Computed values

Y2SnTe3 in P-4m2 was studied in HSEsol, where its calculated band gap equals 0.00 eV. Within r2SCAN+rVV10, Cs2TlAgF6 in Fm-3m is found to have a magnetic moment of 0.00 μB/atom. Within r²SCAN, CuInF6 in P312 is found to have an atomic volume of 12.1 Å³/atom. Within HSE06, NaMn2SbTe in I41md is found to have an atomic volume of 28.8 Å³/atom. Cr3AsS7 in R3 was studied in r²SCAN, where its atomic volume equals 18.0 Å³/atom. SrPd3H in P4mm was studied in r²SCAN, where its atomic volume equals 15.2 Å³/atom. Within r2SCAN+U+rVV10, cobalt tellurite (CoTeO3) in Pnma is found to have a maximum altermagnetic spin splitting of 0.13 eV, an average altermagnetic spin splitting of 0.024 eV and an energy gain of the most stable altermagnetic configuration over the lowest non-altermagnetic one of 0.5 meV per magnetic atom. YFe4Co4Ni4 in I4/mmm was studied in r²SCAN, where its max. atomic moment equals 2.95 μB, its μ_0M equals 1.49 T, its spin polarization ratio at the Fermi energy (absolute value) equals 70 % and its min(E_non-FM) − E_FM equals 55 meV per magnetic atom. Ca2FeSeCl4 in P-1 was studied in r2SCAN+U+rVV10, where its max. atomic moment equals 3.43 μB, its μ_0M equals 0.00 T and its min(E_non-FM) − E_FM equals -117.6 meV per magnetic atom. ordered Hg0.25Zn0.75Te in P-4m2 was studied in r²SCAN, where its calculated band gap equals 1.02 eV. Ni2MnS3 in P63/mmc was studied in r2SCAN+rVV10, where its max. atomic moment equals 4.12 μB, its μ_0M equals 0.00 T and its min(E_non-FM) − E_FM equals -84 meV per magnetic atom. Within vdW-DF-cx, Sm2(OH)3F3 in Pm (remark: 4f moments left out) is found to have a magnetic moment of 0.00 μB/atom.